Computed values

Crystal; Symmetry; Method; Plasma energy [eV]; RMS Fermi velocity [×10⁵ m/s]; ρ_0 × λ [×10⁻¹⁶ Ω m²]; Plasma frequency along the direction where it is lowest [eV]; ω_p,max [eV]; Resistivity × MFP along the best axis [×10⁻¹⁶ Ω m²]
rhombohedral Y8GeAs3Te4; No. 166; r2SCAN+rVV10; 3.80; 6.68; 23.6; 3.11; 4.10; 20.5
Mg2TaNb3N6; C2/m; DFT-r2SCAN; 1.83; 3.75; 60.7; 1.40; 2.48; 37.1
monoclinic LaRuIn; No. 12; DFT-r2SCAN; 2.84; 3.43; 23.7; 1.83; 3.24; 18.4
orthorhombic Ba3SnO; No. 74; r2SCAN+rVV10; 0.47; 3.98; 940; 0.46; 0.48; 913